{"compound": "clean Si(001)-2×1", "system": "band of the antisymmetric Ge-H stretch of GeH3 bonded to Ge (2 modes per cell) at the reacting site after the step GeH4(g) → GeH3* + H* (at neighbouring atoms of two dimers in one row (bare Si and bare Ge)), 2.4 nm² cell", "method": "rev-vdW-DF2", "remark": "the product may have lower forms", "mean length of the stretching bonds [Å]": 1.540}
{"compound": "α-cristobalite SiO2(101) with a single-silanol density of 4.9 nm⁻²", "system": "band of the Hf-N stretch of NH bonded to Hf and N (mixed with the skeletal bend at NH bonded to Hf and N; one mode per cell) at the reacting site after the step O-HfCl3* + N2H4 → O-HfCl2(NHNH2)* + HCl (earlier: HfCl4 binds at O-H and loses Cl as HCl), 1.6 nm² cell", "method": "rev-vdW-DF2", "remark": "the product may have lower forms", "mean length of the stretching bonds [Å]": 2.084}